amorphous indium gallium zinc oxide with an atomic ratio of In:Ga:Zn = 1:3:2, Ga atom (bonded to 5 O at 1.85 to 2.03 Å), melt-quench model no. 7, without defects by LAK on r2SCAN geometries (remark: such values missed their lab check; a learned potential made the glass) → ⁷¹Ga quadrupolar coupling constant C_Q 5.1 MHz
amorphous In-Ga-Zn oxide (In:Ga:Zn = 1:1:2), Ga atom (bonded to 4 O and 1 H; to 5 O without the defect; 2.02 Å from the defect) at an O vacancy holding one H (charge -1; as H on metal; the missing O was bonded to 1 In, 1 Ga and 2 Zn; nearest metals In at 1.7 Å, In at 2.1 Å, Zn at 2.2 Å, Ga at 2.7 Å and Zn at 3.2 Å) by r2SCAN (remark: such values missed their lab check; a learned potential made the glass; metals trap two of the electrons, and in HSE06 such forms are almost never as stable as charge +1; includes a lasting rearrangement of the glass) → ⁷¹Ga quadrupolar coupling constant C_Q -28.6 MHz, EFG asymmetry parameter η 0.89